orthorhombic AlB2N3 in Cmc21, #36, +3% biaxial strain in the (001) plane | HSE06 hybrid DFT | calculated energy band gap: 5.5 eV
trigonal NbTa2W3 in P-3m1, #164 | HSE06 hybrid DFT | calculated energy band gap: 0.0 eV